[PBEsol+D3(BJ)] trigonal As2PS6 [No. 162] (remark: doubtful: the cell and its end members may not have kept one structure): mixing enthalpy with respect to P-3m1 AsS2 and P-3m1 PS2 = -11.57 meV/atom